a free-standing ($\bar{1}$11) slab of monoclinic (P21/c) HfO$_{2}$ with 6 cation layers (clean film with 1 Ca on the Hf sublattice and 1 O vacancy per cell (A = 44 Å²), Ca in the cation layer nearest the vacuum) was studied in PBEsol on r2SCAN+rVV10 geometries (remark: the same calculation in r2SCAN+rVV10 missed its lab check), where its segregation energy from the film's middle (negative if favorable) equals -2.153 eV per Ca.